Simulation summary

Np2Pt2In (P4/mbm, No. 127) by PBEsol (remark: not the ground state) → average DOS within approximately ±0.2 eV of the Fermi level 3.164 states/eV per atom, spin polarisation near the Fermi level 81.54 %, max. atomic spin moment ms 3.290 μ_B
MgSnP, (100) film, about 9 Å thick (on the ordered crystal's own axes), with In for the outermost Mg by mTASK (remark: doubtful) → average DOS within approximately ±0.2 eV of the Fermi level 0.541 states/eV per atom
ScZr4N5 (110) (I4/m, No. 87), 20.3 Å slab by HSE06 → average DOS within approximately ±0.2 eV of the Fermi level 0.232 states/eV per atom
IrNi2Sb6 (10-10) (P-31m, No. 162), 11.5 Å slab by r2SCAN+rVV10 → average DOS within approximately ±0.2 eV of the Fermi level 0.511 states/eV per atom
Ag2Cu7 (C2/m), (100) surface, 20.8 Å film by r2SCAN → average DOS within approximately ±0.2 eV of the Fermi level 0.274 states/eV per atom
Ag3Cu (P4/nmm), (100) surface, 8.5 Å film by HSE06 → average DOS within approximately ±0.2 eV of the Fermi level 0.270 states/eV per atom
WMoGe2 (P-6m2), (11-20) surface, 11.1 Å film by LDA → average DOS within approximately ±0.2 eV of the Fermi level 0.458 states/eV per atom
Hf2ZrIrAu2Al3 (Amm2, No. 38) by HSE06 → average DOS within approximately ±0.2 eV of the Fermi level 0.379 states/eV per atom
Zr3O2 (R-3c, No. 167) by r2SCAN+D3(BJ) → average DOS within approximately ±0.2 eV of the Fermi level 0.189 states/eV per atom
YV2Al4 (I4/mmm, No. 139) by PBEsol → average DOS within approximately ±0.2 eV of the Fermi level 0.597 states/eV per atom
V2Ti2O7 (C2/m), (010) surface, 12.8 Å film by r2SCAN → average DOS within approximately ±0.2 eV of the Fermi level 0.297 states/eV per atom, spin polarisation near the Fermi level 99.99 %, max. atomic spin moment ms 1.822 μ_B
Sc3RhNi2Sn3 (P-62m) by r2SCAN → average DOS within approximately ±0.2 eV of the Fermi level 0.372 states/eV per atom
La3N2S (P-3m1, No. 164) by PBEsol → average DOS within approximately ±0.2 eV of the Fermi level 0.239 states/eV per atom, G_Hill 57.96 GPa, Young's modulus (Voigt–Reuss–Hill average) 148.7 GPa, elastic tensor component C11 183.4 GPa, elastic tensor component C12 76.01 GPa, elastic tensor component C13 80.83 GPa
MnPt3Cu (001) (Cmcm, No. 63), 7.7 Å slab by r2SCAN+rVV10 (remark: not the ground state) → average DOS within approximately ±0.2 eV of the Fermi level 0.635 states/eV per atom, spin polarisation near the Fermi level 13.59 %, max. atomic spin moment ms 4.354 μ_B
Ni3Si4 (001) (C2/m, No. 12), 9.0 Å slab by MS-PBEl → average DOS within approximately ±0.2 eV of the Fermi level 0.255 states/eV per atom
CaPdAgSi2 (100) (I-4m2, No. 119), 6.3 Å slab by HSE06 (remark: doubtful) → average DOS within approximately ±0.2 eV of the Fermi level 0.439 states/eV per atom